First-principles data

Crystal, Symmetry, Method, Remark, Result
Ir2NbGa, I4/mmm, r²SCAN, -, absorption cross section per unit volume of a small sphere in water from 400 to 700 nm 7.3 μm²/μm³; absorption cross section per unit volume of a small sphere in water from 700 to 1350 nm 3.1 μm²/μm³
NiEuF5, C2/c, r²SCAN+U, -, "K/G 2.36; longitudinal speed of sound 5.05 km/s; transverse acoustic velocity 2.63 km/s; mean acoustic wave velocity 2.94 km/s; characteristic Debye temperature Θ 357 K; κL,min 0.95 W m⁻¹ K⁻¹"
InCu2LaGe, P4/nmm, r²SCAN, -, imaginary part of the interband dielectric function at 0.5 eV 37; imaginary part of the interband dielectric function at 0.75 eV 33; imaginary part of the interband dielectric function at 1 eV 23; imaginary part of the interband dielectric function at 1.25 eV 16; imaginary part of the interband dielectric function at 1.5 eV 10; imaginary part of the interband dielectric function at 2 eV 16
Pd8Mn2Si, Immm, r²SCAN, -, maximum ρλ over the transport axes 30.9 ×10⁻¹⁶ Ω m²
CrMoSc2, P4mm, r²SCAN, -, formation energy from the elements 0.18 eV atom⁻¹
In3Rh2Ba3, Cmcm, r²SCAN, -, average partial charge on barium by Bader partitioning 1.13 e; average partial charge on rhodium by Bader partitioning -1.20 e; average partial charge on indium by Bader partitioning -0.33 e
MoNbSi4, P2, r²SCAN, -, Bader volume averaged over Nb sites 13.2 Å3; Bader volume averaged over Mo sites 14.6 Å3; Bader volume averaged over Si sites 13.9 Å3
Ba2YAmO6, Fm-3m, r²SCAN, -, electron effective mass mn* (density of states) 26 m0; CB effective density of states at room temperature 3.4e+21 cm^-3; energy difference from the first conduction band to the next with the same spin 0.00 eV; effective mass of holes 4.1 m0; DOS effective mass m*_DOS (holes) 5.0 m0; effective density of states for holes at room temperature 2.8e+20 cm^-3
LaPtGaSi, Cmcm, r²SCAN, -, imaginary part of the interband dielectric function at 3 eV 10; imaginary part of the interband dielectric function at 5 eV 8.5
WNi2Rh3, Cmmm, r²SCAN, -, tungsten site moment -0.06 Bohr magnetons; nickel site moment 0.59 Bohr magnetons
Mo2EuRbO8, P4/nnc, r²SCAN, -, spontaneous magnetization 0.37 T
V5MgO12, P1, r²SCAN+U, -, spontaneous magnetization 0.18 T
AgMo2O13P3, P21/c, r²SCAN+U, -, "K/G 1.86; longitudinal speed of sound 5.21 km/s; transverse acoustic velocity 2.91 km/s; mean acoustic wave velocity 3.24 km/s; characteristic Debye temperature Θ 408 K; κL,min 1.1 W m⁻¹ K⁻¹"
UAg2Se3, P21/m, r²SCAN+rVV10, -, V/N 24.1 A^3/atom
CsC3ON3, P21/c, r²SCAN, -, E above hull 528 meV atom⁻¹; cohesion energy 5.12 eV atom⁻¹; crystallographic density Dx 2.64 g/cm³
InRh2Sc6, Immm, r²SCAN, -, Bader volume averaged over Sc sites 15.0 Å3; Bader volume averaged over Rh sites 31.0 Å3; Bader volume averaged over In sites 40.0 Å3
SrInP, Pnma, r²SCAN+rVV10, -, imaginary part of the interband dielectric function at 0.5 eV 12; imaginary part of the interband dielectric function at 0.75 eV 8.2; imaginary part of the interband dielectric function at 1 eV 5.4; imaginary part of the interband dielectric function at 1.25 eV 4.2; imaginary part of the interband dielectric function at 1.5 eV 3.6; imaginary part of the interband dielectric function at 2 eV 6.8
Al2Pt3Ba, P6/mmm, r²SCAN, -, CIELAB lightness 85; CIELAB red-green coordinate a* -2; CIELAB b* 9; C* (CIELAB color) 10
Al3Ag, P-1, r²SCAN, -, zz component of the Ag electric-field-gradient tensor in its principal axis system -1.23 ×10²¹ V/m²; EFG asymmetry parameter η at the Ag site 0.68
EuTl3, P63/mmc, r²SCAN, "metallic, and in good metals electrons carry most of the heat", "electronic thermal conductivity at room temperature from the Wiedemann–Franz law (PBEsol) 20 W m⁻¹ K⁻¹; K/G 4.35; longitudinal speed of sound 2.09 km/s; transverse acoustic velocity 0.88 km/s; mean acoustic wave velocity 0.99 km/s; characteristic Debye temperature Θ 96 K; κL,min 0.23 W m⁻¹ K⁻¹"
FeAc2N3, Immm, r²SCAN shifted to the HSE06 gap, -, long-wavelength limit of the optical refractive index n∞ 3.35; optical permittivity ε_opt 11.2; refractive index at 589 nm 3.73; long-wavelength refractive-index anisotropy 0.387; optical anisotropy Δn (589 nm) 1.445; absorption threshold for vertical transitions at α = 1 μm⁻¹ 1.05 eV
CoTcF6, R-3, r²SCAN+U, -, n(Co 3d) per atom summed over filled states 7.1; mean energy of the filled cobalt 3d states measured from the valence band edge -2.47 eV; n(Tc 4d) per atom summed over filled states 4.5; mean energy of the filled technetium 4d states measured from the valence band edge -3.35 eV; n(F 2p) per atom summed over filled states 5.6; mean energy of the filled fluorine 2p states measured from the valence band edge -4.43 eV
TmDy2Rb3S6, C2/m, r²SCAN+rVV10, -, formation energy from the elements -2.18 eV atom⁻¹
Al2Ni9Ta, P4/mmm, r²SCAN, -, real dielectric function ε1(633 nm) -10; imaginary permittivity ε″ at 633 nm 29